DFT results

Within r²SCAN, Mg4ZnCdO6 (space group C2/m) is found to have a formation energy of -2.40 eV atom⁻¹.
Within HSE, SrAlSi (space group I41md) (remark: doubtful: it includes the strain energy of another functional's geometry) is found to have a formation energy of -0.38 eV atom⁻¹.
Rb4HClBr2 (space group P2/m) was studied in HSE, where its B0 equals 13 GPa.
PbCd4Te4Se (space group Imm2) was studied in r²SCAN, where its V/N equals 36.2 Å^3/atom.
Ni8Sn (space group I4/mmm) was studied in AM05, where its total magnetic moment per atom equals 0.27 Bohr magnetons per atom.
ZrO2 (space group P42/nmc) (+1.5% shear strain between [100] and [001]) was studied in GGA-PBEsol, where its total (electronic + ionic) dielectric constant equals 50.4. In the lab, unstrained ZrO2 (tetragonal, P42/nmc) shows a static permittivity of 26 (ceramic, 298 K, at 100 kHz).
Within r²SCAN, YCoAl2 (space group Cmcm) (+1.5% uniaxial strain along [100]) is found to have an a-axis length of 4.063 Å, a length of lattice vector b of 10.10 Å, a unit-cell edge length c of 6.910 Å, a ρ of 4.726 g/cm3, an average distance from each atom to its closest neighbor of 2.525 Å and a shortest center-to-vertex distance in the Al coordination polyhedron of 2.449 Å.
ScRh2Ni (space group P4/mmm) (on the lattice of ScRh2Pt) was studied in r2SCAN+rVV10, where its total magnetic moment per atom equals 0.31 Bohr magnetons per atom.
Within LC-ωPBE, BaSrAgBi (space group F-43m) is found to have a theoretical bandgap energy of 3.02 eV.
Mg3CdZn2O6 (space group P3m1) was studied in HSE, where its theoretical lowest direct bandgap equals 1.970 eV.
CsCl-type RhIn (space group Pm-3m) was studied in WC, where its density of electronic states g(E) within roughly 0.2 eV on either side of the Fermi level equals 0.630 states/eV per atom and its mean Fermi speed equals 3.939 10⁵ m/s.
Within GGA-PBEsol, CdGa4P4S (space group R3m) is found to have a lowest Γ-point phonon frequency excluding acoustic modes (imaginary reported as negative) of 42.69 cm-1, a relative permittivity εr (electronic contribution, averaged over directions) of 9.841 and a mean long-wavelength refractive index of 3.137.